Calculated properties

[r2SCAN+rVV10] SnBiTe3 (P21/m, no. 11): average distance from Te to its 6 nearest neighbors = 3.343 angstrom